Simulation summary

- H2 adsorbed on Ru(0001) precovered with 6.9 CH3 per nm², 1.02 nm² cell: rev-vdW-DF2 (remark: this method missed its lab check on clean surfaces) E_ad (negative = bound) -0.40 eV
- AlClF2 on the mixed aluminum/rhodium-terminated RhAl (110) surface: r²SCAN+rVV10//rev-vdW-DF2 (remark: the same calculation in rev-vdW-DF2 missed its lab check; some starts fell apart, so it may be short-lived) E_ad (negative = bound) -2.29 eV, ΔE_form (ref. Al(s), HCl(g), HF(g), H2(g)) -5.87 eV
- H2O adsorbate on a clean RuAl(110) substrate, non-dissociative adsorption, θ = 1.00 nm⁻²: r²SCAN+rVV10 (remark: this method missed its lab check) energy of adsorption, negative when adsorption is favorable -0.66 eV
- adsorbed (CH3)2NNH2 on Ir(111): rev-vdW-DF2 (remark: this method missed its lab check) E_ad (negative = bound) -1.85 eV, formation energy relative to CH4(g), NH3(g) and H2(g) 1.55 eV
- CO2* on the Si-terminated hexagonal MoSi2(10-11) surface: rev-vdW-DF2 (remark: this method missed its lab check) E_ad (negative = bound) -0.63 eV, formation energy relative to H2O(g), CH4(g) and H2(g) 1.35 eV
- pyridine adsorbed on diamond(100)-(2×1), with one H on each dimer atom, non-dissociative adsorption, θ = 0.99 nm⁻²: rev-vdW-DF2//r²SCAN+rVV10 (remark: not checked against measurements) energy of adsorption, negative when adsorption is favorable -0.35 eV
- HNMe2 adsorbed on chlorinated monoclinic HfO2(-111), with 2.3 terminal Cl and 6.9 bridging Cl per nm², non-dissociative adsorption, θ = 0.76 nm⁻²: HSE06-D3//r²SCAN+rVV10 (remark: not checked against measurements) energy of adsorption, negative when adsorption is favorable -0.58 eV
- CF2/Si(100)-p(2×2), clean surface with buckled dimers, non-dissociative adsorption, θ = 0.85 nm⁻²: HSE06-D3//r²SCAN+rVV10 (remark: the same calculation in r2SCAN+rVV10 missed its lab check) energy of adsorption, negative when adsorption is favorable -2.42 eV
- H2O adsorbed on the hydroxylated bixbyite Y2O3 (111) surface (3.1 bridging OH nm⁻²), non-dissociative adsorption, θ = 0.52 nm⁻²: ωB97M-V//r²SCAN+rVV10 (remark: not checked against measurements; at best metastable, as a reacted form is lower in r2SCAN+rVV10; a bond of the surface opens) energy of adsorption, negative when adsorption is favorable -1.00 eV
- MeNH2 adsorbed on α-cristobalite SiO2(101) with 2.4 OSiMe3 and 2.4 OH per nm², non-dissociative adsorption, θ = 0.61 nm⁻²: rev-vdW-DF2//r²SCAN+rVV10 (remark: not checked against measurements; distant slab atoms move, so it may depend on the cell's size; one of several forms of this termination) energy of adsorption, negative when adsorption is favorable -0.80 eV
- cod adsorbed on Al-terminated θ-CuAl2(001), cod: 1,5-cyclooctadiene: r²SCAN+rVV10//rev-vdW-DF2 (remark: the same calculation in rev-vdW-DF2 missed its lab check) E_ad (negative = bound) -1.48 eV, formation energy ΔE_f with respect to gaseous CH4 and H2 7.73 eV
- S adatom on clean W(110), θ = 0.88 nm⁻²: r²SCAN+rVV10 (remark: this method missed its lab check) energy of adsorption, negative when adsorption is favorable -6.59 eV
- HF adsorbed on an amorphous Si2N2O surface terminated with 1.7 NH2, 3.4 OH and 3.4 NH groups per nm², non-dissociative adsorption, θ = 0.85 nm⁻²: r²SCAN+rVV10 (remark: not checked against measurements; one small patch, and a learned potential made the glass; the surface is metastable, as it has a lower form) energy of adsorption, negative when adsorption is favorable -0.91 eV
- adsorbed AlClF2 on the Al-terminated γ-TiAl(110) surface: RPBE//rev-vdW-DF2 (remark: the same calculation in rev-vdW-DF2 missed its lab check) E_ad (negative = bound) -1.59 eV, ΔE_form (ref. Al(s), HCl(g), HF(g), H2(g)) -4.90 eV
- HfCl4(ads) on β-Si3N4(10-10), surface termination 4.5 NH2/nm² + 4.5 NH/nm², non-dissociative adsorption, θ = 0.76 nm⁻²: HSE06-D3//r²SCAN+rVV10 (remark: not checked against measurements) energy of adsorption, negative when adsorption is favorable -2.34 eV
- AlMe3 adsorbed on a free monolayer of MoSe2, non-dissociative adsorption, θ = 0.66 nm⁻²: r²SCAN+rVV10 (remark: not checked against measurements; counts from the monomer, though the vapour can be largely dimers) energy of adsorption, negative when adsorption is favorable -0.54 eV